Calculated properties

| compound | system | method | work function [eV] |
|---|---|---|---|
| Hf2Au3Cu | (110) film, about 7 Å thick, with silver in place of the outermost gold | PBEsol | 4.55 |